With PBEsol on HSE06 bands with spin–orbit coupling, we obtain for Sc<sub>3</sub>InN<sub>4</sub> (Pmmm, no. 47) (remark: doubtful) a hole drift mobility perpendicular to the plane of strain (T = 300 K) of 197.4 cm2/V·s.